Computed values

According to r2SCAN+rVV10, Fm-3m LaTe(100) on P63/mmc MoSe2(0001) (remark: this method failed a lab check: work of separation) has a W<sub>sep</sub> of 0.556 J/m².
At the r2SCAN+rVV10 with HSE06 band edges level, monoclinic Te<sub>2</sub>O<sub>5</sub>(001) covered by tetragonal PdHg(110) (remark: this method failed a lab check: a barrier's change between two metals on one substrate) shows an n-type Schottky barrier height of 0.254 eV and a p-type Schottky barrier height of 3.08 eV.
According to r2SCAN+rVV10, hexagonal Hf<sub>5</sub>Al<sub>3</sub>N(10-10) on top of half-Heusler ThNiSn(110) has a minimum distance across the interface d<sub>min</sub> of 2.37 Å and an interface dipole potential of 1.30 eV.
According to r2SCAN+rVV10, body-centered cubic Na(110) on top of hexagonal SrAg<sub>5</sub>(11-21) has a W<sub>sep</sub> of 1.04 J/m², a minimum distance across the interface d<sub>min</sub> of 2.97 Å and a junction contact potential of -0.640 eV.
According to DFT (r2SCAN), KAuGa [Pnma] has a formation energy of -0.26 eV/atom.
At the r2SCAN+rVV10 with HSE06 band edges level, the zircon-type CaCrO<sub>4</sub>(101)/hexagonal MoSe<sub>2</sub>(0001) heterointerface shows a hole barrier from the film into the substrate of -1.46 eV and an electron barrier from the substrate into the film of 0.697 eV.
According to HSE06 with r2SCAN's spin-orbit shift, the PbO/BiTeI vdW heterojunction has a calculated E<sub>g</sub>(bottom layer) of 1.17 eV and a calculated E<sub>g</sub>(top layer) of 3.56 eV.
At the r2SCAN+rVV10 level, the Ag(111)/HfO<sub>2</sub>(210) (polar orthorhombic hafnia type) interface shows an interlayer distance at the interface of 2.07 Å.
According to r2SCAN+rVV10 with HSE06 band edges, the orthorhombic SrGa<sub>2</sub>Te<sub>4</sub>(010)/trigonal La<sub>2</sub>O<sub>2</sub>Se(0001) heterointerface has a hole barrier from the film into the substrate of 0.412 eV and an electron barrier from the substrate into the film of -2.00 eV.
At the r2SCAN+rVV10 with HSE06 band edges level, the orthorhombic ThSe<sub>2</sub>(001)/trigonal BeF<sub>2</sub>(10-10) heterointerface shows a hole barrier from the film into the substrate of 6.28 eV and an electron barrier from the substrate into the film of -3.74 eV.
According to DFT (r2SCAN), the potassium gadolinium thorium telluride KGdThTe<sub>6</sub> [Amm2] has a minimum matching area on Ge(001) within 2% lattice mismatch of 241 Å² and a misfit strain for the best simple lattice match to Ge(001) of 9.3 %.
At the r2SCAN+rVV10 level, Pm-3m ScAl3(100) on P4/mmm Ba2Nb5O9(001) shows a W<sub>sep</sub> of 1.95 J/m², a minimum distance across the interface d<sub>min</sub> of 1.87 Å and a junction contact potential of 1.39 eV.
At the r2SCAN+rVV10 level, orthorhombic ThSe<sub>2</sub>(001) on top of trigonal SrMg<sub>2</sub>As<sub>2</sub>(0001) shows a W<sub>sep</sub> of 1.16 J/m², a minimum distance across the interface d<sub>min</sub> of 2.54 Å and an interface dipole potential of 0.785 eV.
At the r2SCAN+rVV10 with HSE06 band edges level, F-43m ZnS(111)A on P-3m1 AgScSe2(10-10) shows a hole barrier from the film into the substrate of -1.75 eV and an electron barrier from the substrate into the film of 0.299 eV.
At the r2SCAN with hybrid band edges level, amorphous Hf0.9Lu0.1O1.95 on GaN (remark: a learned potential made the glass) shows a hole barrier from the semiconductor into the insulator of 1.21 eV.
According to r2SCAN+rVV10 with HSE06 band edges, B1 MgO(100) covered by hexagonal Pt<sub>2</sub>B(0001), fit 2 (remark: this method failed a lab check: a barrier's change between two metals on one substrate) has an n-type Schottky barrier height of 4.09 eV and a p-type Schottky barrier height of 2.60 eV.
According to r2SCAN+rVV10, the Ag(111)/molybdite-type MoO<sub>3</sub>(100) interface (remark: this method failed a lab check: a work of adhesion's change between two substrates) has a W<sub>sep</sub> of 0.690 J/m², a W<sub>adh</sub> (upper limit 2 × metal surface energy) of 0.692 J/m² and a Young's contact angle of 116 deg.
At the r2SCAN+rVV10 with HSE06 band edges level, the orthorhombic Si<sub>2</sub>CN<sub>4</sub>(100)/tetragonal NbO<sub>2</sub>(101) heterointerface shows a hole barrier from the film into the substrate of -1.42 eV and an electron barrier from the substrate into the film of 2.83 eV.
At the r2SCAN+rVV10 with HSE06 band edges level, the Os(0001)/bixbyite-type Sc<sub>2</sub>O<sub>3</sub>(110) interface shows an n-type Schottky barrier height of 2.29 eV.
At the r2SCAN+rVV10 level, α-Ta(100) on top of orthorhombic Bi<sub>2</sub>TeO<sub>6</sub>(010) (remark: this method failed a lab check: work of separation) shows a W<sub>sep</sub> of 5.03 J/m².
At the DFT (r2SCAN) level, BaRu in contact with a-ZrO<sub>2</sub> (remark: a learned potential made the glass; this method failed a lab check: effective work function on HfO₂) shows a Φ<sub>m</sub>,eff of 3.54 eV.
At the r2SCAN+rVV10 level, P-4m2 InGaSb2(100) [zincblende (110)] on P-4m2 InGaP2(112) [zincblende (110)] shows a W<sub>sep</sub> of 0.821 J/m², a minimum distance across the interface d<sub>min</sub> of 2.29 Å and an interface dipole potential of -0.513 eV.
At the r2SCAN+rVV10 level, D03 Fe<sub>3</sub>Si(110) on top of tetragonal InGaAs<sub>2</sub>(112) [zincblende (110)] shows a minimum distance across the interface d<sub>min</sub> of 2.38 Å and an interface dipole potential of 0.601 eV.
According to r2SCAN+rVV10 with HSE06 band edges, the MoS<sub>2</sub>/Mo<sub>0.25</sub>W<sub>0.75</sub>Se<sub>2</sub> vdW heterojunction (remark: this method failed a lab check: barrier for holes) has a hole barrier from the bottom layer into the top layer of 0.870 eV.
At the r2SCAN+rVV10 level, R-3m PdCoO2(0001) on Fd-3m Si(111) (remark: this method failed a lab check: work of separation) shows a W<sub>sep</sub> of 4.42 J/m².
At the DFT (r2SCAN) level, copper aluminum ditelluride [I-42d] shows a bulk elastic modulus of 56 GPa.
At the r2SCAN+rVV10 with HSE06 band edges level, the RuAl(110)/scheelite-type LiYF<sub>4</sub>(101) interface shows an n-type Schottky barrier height of 4.02 eV.
At the r2SCAN+rVV10 level, tetragonal Ca<sub>4</sub>As<sub>2</sub>O(001) on top of chalcopyrite AgInTe<sub>2</sub>(001) shows a W<sub>sep</sub> of 0.946 J/m², a minimum distance across the interface d<sub>min</sub> of 2.60 Å and an interface dipole potential of -1.69 eV.
At the r2SCAN+rVV10 level, cubic BaZrO<sub>3</sub>(100) on top of cubic PbS(100) shows a W<sub>sep</sub> of 1.30 J/m², a minimum distance across the interface d<sub>min</sub> of 2.68 Å and an interface dipole potential of -0.285 eV.
According to r2SCAN+rVV10, P-6m2 MoP(0001) on R-3c LaAlO3(10-11), fit 4 has a minimum distance across the interface d<sub>min</sub> of 2.12 Å and an interface dipole potential of 1.04 eV.
At the r2SCAN+rVV10 level, cubic GeTe(110) on top of cubic Ge(110), fit 2 shows a W<sub>sep</sub> of 1.14 J/m², a minimum distance across the interface d<sub>min</sub> of 2.61 Å and an interface dipole potential of -0.237 eV.
At the r2SCAN+rVV10 with HSE06 band edges level, cubic La<sub>2</sub>O<sub>3</sub>(110) covered by monoclinic HfTe<sub>3</sub>(001) (remark: this method failed a lab check: a barrier's change between two metals on one substrate) shows an n-type Schottky barrier height of 4.11 eV and a p-type Schottky barrier height of 0.796 eV.